Computed values

PBEsol on HSE06 geometries predicts that a Rh-for-Sn substitution in rutile SnO₂ [P4₂/mnm, No. 136] (charge 0, spin 1/2, about D2h symmetry, nucleus: Sn with 6 O at 2.06 to 2.07 Å, 3.18 Å from the atom with the most spin, mean of 2 alike) (remark: the isotropic part lacks core polarization) has a Fermi contact term of the ¹¹⁹Sn hyperfine interaction of 62.6 MHz and an anisotropic part (A∥ − a)/2 of the ¹¹⁹Sn hyperfine interaction of -0.50 MHz.